First-principles data

formula, symmetry, theory, Slack-model lattice thermal conductivity κL at 300 K [W/mK]
Cs2TlBiSe3, "P-1, No. 2", Slack's formula on r2SCAN+rVV10's elastic constants, 0.1
PbZn6Pd7F42, "R-3, No. 148", Slack's formula on r2SCAN's elastic constants, 0.9
AgZn7Ta16O48, "C2/m, No. 12", Slack's formula on r2SCAN's elastic constants, 2.2
CsAsSeS5, "Pmn21, No. 31", Slack's formula on r2SCAN+rVV10's elastic constants, 0.1
Ca16YCu31O64, P-1, Slack's formula on r2SCAN+U's elastic constants, 1.3
Rh2Ge3Te3, "R-3, No. 148", Slack's formula on r2SCAN+rVV10's elastic constants, 5.6
B1 SrSe, -, Slack's formula on r2SCAN+rVV10's elastic constants, 18.0